First-principles data

At the r²SCAN on HSE06 geometries level, a missing Si atom in β-Si$_3$N$_4$ (charge 0, spin 1, about Cs symmetry, nucleus: Si with 4 N at 1.70 to 1.74 Å, 1.7 Å from the atom with the most spin, mean of 2 alike) shows a net spin within the atom's Voronoi cell of 0.002 electrons. According to PBE0-D3(BJ), gaseous Ir(Me-amd)(chd) (Me-amd: N,N'-dimethylacetamidinato, chd: 1,3-cyclohexadiene) has an Ir-N bond length (central atom to ligand) of 2.067 angstrom, a closest Ir-C separation between the central atom and its ligands of 2.077 angstrom, a largest Ir-C separation between central Ir and a ligand C of 2.117 angstrom, a central Ir atomic charge from intrinsic atomic orbitals of 0.60 e and a QTAIM atomic charge q(Ir) at the central atom of 0.66 e. According to harmonic transition-state theory on optB88-vdW//rev-vdW-DF2, CpTiCl3* + AlH$_3$* → CpTiCl2* + AlH$_3$Cl* on the Al-terminated γ-TiAl(110) surface (remark: the same calculation in rev-vdW-DF2 missed its lab check on barriers; a bond is so stretched that an adsorbate may be little more than its pieces; the path may rise further; only an estimate, as no saddle converged; further bonds break past the saddle) has a log10 of the reverse rate coefficient in s⁻¹ per surface site at 300 °C, for unit coverages of the reacting species of -1.1. According to optB88-vdW//rev-vdW-DF2, CH3CC adsorbed on Al/Ir-terminated IrAl(110) (remark: the same calculation in rev-vdW-DF2 missed its lab check) has a ΔE$_{form}$ (ref. CH$_4$(g) and H$_2$(g)) of 3.33 eV. According to harmonic transition-state theory on rev-vdW-DF2, CHNH$_2$* dissociation to CNH$_2$* + H* on Ni-terminated δ-Ni$_2$Si(100) (cell axes ordered b < a < c) (remark: this method missed its lab check on barriers) has a log10 of the forward rate constant in s⁻¹ at 200 °C of 7.2, a log10 of the forward rate constant in s⁻¹ at 300 °C of 8.5, a log10 of the forward rate constant in s⁻¹ at 400 °C of 9.3 and a log10 of the reverse rate coefficient in s⁻¹ per surface site at 300 °C, for unit coverages of the reacting species of 10.3. At the optB88-vdW//r²SCAN+rVV10 level, the reaction O-[C3H9Si]* + Mo(NMe2)4 → O-Mo(NMe2)3* + [C3H9Si]NMe2 (Mo(NMe2)4 = tetrakis(dimethylamido)molybdenum) at a full inhibitor layer of (dimethylamino)trimethylsilane (bound by SiMe3(NMe2) + H* → SiC3H9* + C2H7N; 2.7 per nm²), less one molecule per cell, on amorphous Al$_2$O$_3$ film surface with an areal OH density of 7.2/nm² (1.11 nm² cell) (remark: not checked against measurements; one patch of a glass that a learned potential made; the separated products may be too high; the slab has a lower form) shows a reaction energy between isolated reactants and isolated products of 0.08 eV. At the rev-vdW-DF2 level, CH$_2$ adsorbed on the Rh(111) surface precovered with 6.0 × 10^14 CH$_3$/cm² (1.01 nm² cell) (remark: the search may have missed a lower arrangement of the layer) shows a nearest surface Rh distance from adsorbate C of 2.00 angstrom, a nearest surface Rh distance from adsorbate H of 1.81 angstrom and a longest C-H bond length in the adsorbate of 1.21 angstrom. At the rev-vdW-DF2 level, an adlayer of CN on Si-terminated HfSi(210) (axes b < c < a) (1.07 nm² cell) (remark: the surface itself rearranges; at best metastable in rev-vdW-DF2) shows an eΦ at an adsorbate coverage of 9.4 per nm² of 7.16 eV and a q$_{Bader}$ per adsorbate (average, 9.4 nm⁻²) of -1.06 e. At the r²SCAN + transition-state theory level, H interstitial in amorphous In-Ga-Zn-O (In:Ga:Zn = 1:1:2) (162-atom sample no. 5) (remark: a learned potential made the glass; the activation energy is too high, to judge by measurements) shows a diffusion activation energy of the defect (charge state +1, 100–400 °C) of 1.28 eV and an Arrhenius pre-exponential of the diffusivity as log10(D$_0$ in cm²/s), q = +1, T = 100–400 °C of -1.4. At the r²SCAN+rVV10 level, a Pca2_1 ZrO$_2$ (001) slab in vacuum (6 cation layers) (polar axis c, 1×2 cell, with 1 × (OH⁻ added on the positive face and H⁺ added on the negative face) per 53 Å² cell) (remark: the same calculation in HSE06 missed its lab check; sensitive to the arrangement of H; the k-mesh can miss a band edge) shows a bulk-referenced ionization potential of the positively polarized surface of 8.23 eV and a bulk-referenced ionization potential of the negatively polarized surface of 7.01 eV. At the DFT (r2SCAN) level, Re replacing Ga in hexagonal GaN (net spin 1 μB at charge +1 and 0 μB at charge 0) (remark: one charge would lose its carrier to a band; such barriers missed their lab check, and real ones can be far lower) shows a classical barrier to electron trapping by the defect in charge state +1, from configuration-coordinate curves of 0.12 eV, an activation barrier for capture of an electron at charge +1, Marcus model of 0.12 eV and a Marcus barrier height for hole trapping at the defect with charge 0 of 2.09 eV. At the r²SCAN+rVV10 level, the reaction Si2H6(g) → Si2H5* + H* (dissociative adsorption) at two neighbouring top atoms (bare Si and bare Si) on hydrogen-passivated silicon (111) surface outside the reaction site (1.15 nm² cell) shows an interatomic distance of the newly created Si-Si bond in the reaction product of 2.35 angstrom and a formed H-Si bond length in the final state (FS) of 1.50 angstrom. At the scalar-relativistic r²SCAN level, the neon–yttrium neutral-atom pair in isolation (lowest electronic state found) shows an E(next) − E(lowest) for the electron configurations found at R = 0.25 Å of 0.41 eV, an E(next) − E(lowest) for the electron configurations found at R = 0.3 Å of 0.80 eV, an E(next) − E(lowest) for the electron configurations found at R = 0.7 Å of 0.62 eV, an E(next) − E(lowest) for the electron configurations found at R = 0.8 Å of 0.66 eV, an E(next) − E(lowest) for the electron configurations found at R = 0.9 Å of 0.26 eV and an E(next) − E(lowest) for the electron configurations found at R = 1 Å of 0.24 eV. At the harmonic transition-state theory on RPBE//rev-vdW-DF2 level, I atom transfer from adsorbed SiI$_2$ to the Si-terminated Mo$_3$Si(110) surface, leaving SiI* (remark: no saddle, and the path may rise further) shows a log10 of the forward rate constant in s⁻¹ at 200 °C of 11.8, a log10 of the forward rate constant in s⁻¹ at 300 °C of 11.9, a log10 of the forward rate constant in s⁻¹ at 400 °C of 12.0, a log10 of the reverse rate coefficient in s⁻¹ per surface site at 300 °C, for unit coverages of the reacting species of 9.5 and a log10 of the reactive sticking coefficient at 300 °C of 0.0. At the LAK with a full core hole on r²SCAN geometries level, an O atom (neighbours Ga at 1.82 Å (which has 4 O), Ga at 1.84 Å (4 O), In at 2.27 Å (6 O)) in amorphous indium gallium zinc oxide with an atomic ratio of In:Ga:Zn = 3:1:2 (defect-free, quenched sample 4, 1 eV broadening, energy scale calibrated to ZnO's measured peak) (remark: such values missed their lab check; a learned potential made the glass) shows an E$_{onset}$ (O K-edge, σ = 0.25 Mb) of 532.48 eV, a center of mass of the O K-edge XAS spectrum between 528 and 548 eV of 538.54 eV, an energy of the 1st of 2 peaks in the oxygen K-edge X-ray absorption spectrum of 534.4 eV and an O K-edge NEXAFS peak energy (2nd peak out of 2) of 542.6 eV. According to DD-RSH-CAM, Zn replacing Si in zinc-blende Ge$_{0.5}$Si$_{0.5}$ has a d$_{min}$(Zn–Ge), q = 0 of 2.37 angstrom, a Zn off-site displacement, q = 0 of 0.02 angstrom, a d$_{min}$(Zn–Ge), q = -1 of 2.38 angstrom, a Zn off-site displacement, q = -1 of 0.02 angstrom, a d$_{min}$(Zn–Ge), q = -2 of 2.38 angstrom and a Zn off-site displacement, q = -2 of 0.04 angstrom. At the PBE0-D3(BJ) level, the gas-phase reaction SiF3(NEtMe) → SiHF3 + MeN=CHMe shows a magnitude of the imaginary frequency at the transition state of 699 cm^-1, a r‡(C···H), breaking of 1.847 angstrom, a r‡(Si···N), breaking of 1.815 angstrom and a length of the incipient Si-H bond at the first-order saddle point of 1.644 angstrom. According to CCSD(T)//ωB97X-D3(BJ), the SiH$_3$⁻ + NC$_4$H$_8$ channel of dissociative attachment to SiH$_3$(NC$_4$H$_8$) in the gas phase (ligand: pyrrolidino) (remark: not checked against measurements) has a 0 K thermochemical threshold energy of 2.42 eV. According to DD-r²SCAN + one-dimensional multiphonon theory with HSE06 coupling, Cu replacing Si in alpha-quartz SiO$_2$ [P3$_2$21] (net spin 3 μB at charge 0 and 2 μB at charge -1) (remark: the carrier changes its orbital on the way; a real capture probably passes through an excited state; from an extrapolated curve; near or past the s-wave limit, so it only shows fast capture; depends on where the coupling is taken; such values missed their lab check badly, and real capture can be far faster) has a hole capture cross section by direct multiphonon emission at 300 K for the defect in charge state -1 of 2.2e-18 cm². At the LAK on r²SCAN geometries level, an O atom (bonded to 1 In and 2 Ga at 1.83 to 2.25 Å) in a-InGaZnO$_4$ (cooling rate 270 K/ps) (defect-free, quenched sample 8) (remark: such values missed their lab check; a learned potential made the glass; the sign means little, as η is near 1) shows a ¹⁷O QCC (C_Q) of -3.55 MHz. At the ωB97X-D3(BJ) level, gaseous TiFCl3⁺ (doublet, cation of: trichlorofluorotitanium) shows a lowest Hirshfeld spin population (N$_α$ − N$_β$) on one Cl atom of 0.01 and a maximum Hirshfeld spin population ρ$_s$(Cl) of 0.51. At the scalar-relativistic Hartree-Fock level, the zinc–molybdenum neutral-atom pair in isolation (lowest electronic state found, spin-unrestricted) (remark: unlike r2SCAN's) shows a difference between the numbers of majority- and minority-spin electrons at 1.6 Å of 6. At the LAK with a full core hole on r²SCAN geometries level, an O atom (neighbours Zn at 2.05 Å (which has 4 O), Ga at 2.05 Å (5 O), In at 2.17 Å (5 O), In at 2.23 Å (5 O)) in amorphous indium gallium zinc oxide with an atomic ratio of In:Ga:Zn = 4:1:1 (defect-free, quenched sample 4, 1 eV broadening, energy scale calibrated to ZnO's measured peak) (remark: not checked against measurements; a learned potential made the glass) shows a cross section at the 1st of 3 maxima in the O K-edge NEXAFS spectrum of 0.97 Mb, an O K-edge XAS peak cross-section (peak 2 of 3) of 0.70 Mb and a σ$_{peak}$ (O K-edge XAS, peak 3 of 3) of 0.56 Mb. At the harmonic transition-state theory on optB88-vdW//rev-vdW-DF2 level, the reaction SiHCl2* → SiHCl* + Cl* on Ru(0001) (remark: the same calculation in rev-vdW-DF2 missed its lab check on barriers; the barrier may be far too high, as the path may not begin at the reactant's lowest pose) shows a log10 of the forward rate constant in s⁻¹ at 200 °C of 6.4, a log10 of the forward rate constant in s⁻¹ at 300 °C of 7.5, a log10 of the forward rate constant in s⁻¹ at 400 °C of 8.2 and a log10 of the reverse rate coefficient in s⁻¹ per surface site at 300 °C, for unit coverages of the reacting species of 2.6.